MACE-MPA-0 (machine-learned potential) gives InCu (P63/mmc) (uniaxial strain ∥ [1-100]: -3%) a lowest ω_opt(Γ) (< 0 if imaginary) of 94.42 1/cm.
GGA-PBEsol gives Cr3Si (Fm-3m) ([001] axis strained by +1.6%, remaining dimensions unchanged) a lowest ω_opt(Γ) (< 0 if imaginary) of 173.8 1/cm.
GGA-PBEsol gives Nb3W5 (P-4m2) a lowest ω_opt(Γ) (< 0 if imaginary) of 86.81 1/cm, a phonon-limited basal-plane resistivity at 300 K of 47.51 uOhm cm, a c-axis resistivity due to electron-phonon scattering at 300 K of 44.33 uOhm cm, an electron-phonon coupling constant λ of 0.699 and a 300 K electron mean free path of 3.070 nm.
GGA-PBEsol predicts that TiSiTaC3 (Imm2) has a lowest ω_opt(Γ) (< 0 if imaginary) of 111.1 1/cm, an electron-phonon coupling constant λ of 0.666 and a 300 K electron mean free path of 5.206 nm.
MACE-MPA-0 (machine-learned potential) gives ordered Cs0.5K0.5InPb (P4mm) (strained +3.38% in shear between [100] and [001]) a lowest ω_opt(Γ) (< 0 if imaginary) of 36.69 1/cm.
MACE-MPA-0 (machine-learned potential) predicts that HgNa2SiS4 (I-42m) (cell parameters taken from Na2HgSiSe4) has a lowest ω_opt(Γ) (< 0 if imaginary) of 26.99 1/cm.
SevenNet-0 (machine-learned potential) gives L10 PtFe (P4/mmm) a lowest ω_opt(Γ) (< 0 if imaginary) of 98.21 1/cm.
rVV10 predicts that SnCdS2 (P63mc) has a lowest ω_opt(Γ) (< 0 if imaginary) of 19.03 1/cm.
GGA-PBEsol gives CaSrNBr (R-3m) (cell parameters taken from SrCaNI) a lowest ω_opt(Γ) (< 0 if imaginary) of 35.78 1/cm.
HSE06 hybrid DFT gives ordered KAl0.5Ga0.5Te2 (I-42m) a lowest ω_opt(Γ) (< 0 if imaginary) of 58.77 1/cm.
HSE06 hybrid DFT gives AlCo2Si2 (P-3m1) ((0001) in-plane biaxial strain of +3%) a lowest ω_opt(Γ) (< 0 if imaginary) of 189.8 1/cm.
HSE06 hybrid DFT predicts that ZrSi2-type HfSi2 ((010) in-plane biaxial strain of +1.5%, no out-of-plane cell relaxation) has a lowest ω_opt(Γ) (< 0 if imaginary) of 101.0 1/cm.